First-principles data

DFT-PBEsol gives In5GaN4Sb2 [Pmm2] a formation energy from the elements of -0.01 eV/atom.